Na2Au2TeSe [Amm2] by PET-OMAD-S (machine-learned potential) (remark: doubtful; without LO-TO splitting) => top zone-centre optical mode 172 cm^-1
antifluorite dipotassium oxide [#225], +0.8% uniaxial strain along [111] by PET-OMAD-S (machine-learned potential) (remark: without LO-TO splitting) => top zone-centre optical mode 198 cm^-1